First-principles data

When NdSbO4 in #14 is calculated with r²SCAN, the elastic stiffness C46 is -1.5 GPa.

When MoRb2O2F4 in #36 is calculated with HSE, the theoretical smallest direct gap is 5.26 eV and the theoretical band gap with SOC is 5.25 eV.